Simulation summary

Crystal  Space group  System  Functional  Remark  Magnetic moment per atom [μB per atom]
RuFeSi  Cmcm  (100) face, 5.7 Å thick film  r2SCAN meta-GGA  -  0.99
Fe$_5$Co  P2/m  -  HSE12s  doubtful: the cell isn't fully relaxed  2.94
Co$_7$Ge$_3$  C2/m  (100) face, 12.0 Å thick film  HSE06 hybrid DFT  -  1.13
Ag2MnCr2S6  C2/m  (010) surface, 10.2 Å film  HLE16  -  0.82
CsKMnCl4Br2  I-4m2  -  GGA-PBEsol  -  0.33
Mn$_2$PtPd  Pmmm  -  BLYP  not the ground state  2.15
TiW2Mn  F-43m  (110) surface, 8.6 Å film  GGA-PBEsol  -  0.23
Sc3FeC4  Immm  (010) surface, 8.6 Å film  r2SCAN meta-GGA  -  0.36
PtNi$_4$  I4/m  (110) face, 4.0 Å thick film  rMS-RPBEl  -  0.72
MnPdS$_2$  R$\bar{3}$m  -  N12  -  0.66
Ni$_2$Ge$_3$O$_8$  C2/m  (110) face, 9.8 Å thick film  HSE03  -  0.31
Mn2Ta2O7  C2/m  (110) surface, 10.5 Å film  r2SCAN+rVV10  not the ground state  0.91
Zr5Fe4Rh  P4/mmm  (110) surface, 6.7 Å film  HSE06 hybrid DFT  -  0.63
Ru$_3$Co$_3$Cu$_2$  Pmm2  -  GGA-PBEsol  -  0.57
IrCo  P-6m2  (11-20) surface, 6.6 Å film  HSE06 hybrid DFT  -  1.44
CuS$_2$C$_2$O$_6$F$_6$  P$\bar{1}$  -  DFT-LDA  -  0.00
U$_4$PdPt$_3$Au$_{16}$  P$\bar{4}$3m  -  r2SCAN meta-GGA  -  0.45
BaGd$_2$PdO$_5$  P4/mbm  -  r2SCAN meta-GGA  -  1.56
FeIr$_2$Pd  R3m  (11$\bar{2}$0) face, 5.4 Å thick film  HISS  -  1.13
Co2Pd2Ni  I4mm  (110) surface, 5.5 Å film  HSE06 hybrid DFT  -  1.12
AgCoF4  Cmmm  (010) surface, 10.9 Å film  r2SCAN meta-GGA  not the ground state  0.67
Fe2Ir2Rh2Pt3  Cm  -  r2SCAN meta-GGA  not the ground state  0.97
Y$_2$Sb  -  (001) thin film, roughly 8 Å in thickness, outermost Y sites occupied by Er  DFT-LDA  -  0.84
FeGaGe  Fddd  (010) surface, 4.3 Å film  r2SCAN meta-GGA  -  0.89
Cu$_2$PdCo$_4$Ni  P4/mmm  -  v2-sregTM  -  1.00
HfTaCrN$_3$  C2/m  -  HSE06 hybrid DFT  -  0.49
Hf$_4$CoAg  P4/mmm  (110) face, 6.7 Å thick film  HSE06 hybrid DFT  -  0.32
La2NiO4  Cmce  -  N12  -  0.08
Mn$_2$Ni$_4$Zn$_3$  C2/m  (100) face, 11.2 Å thick film  DFT-LDA  -  0.89
Pb$_2$TaRuO$_6$  R$\bar{3}$  (11$\bar{2}$0) face, 8.5 Å thick film  GGA-PBEsol  -  0.10
Co$_3$Si  Pmmn  (100) face, 7.9 Å thick film  GGA-PBEsol  -  0.86
YMnSiN  P4/nmm  (100) surface, 5.4 Å film  HSE06 hybrid DFT  -  0.88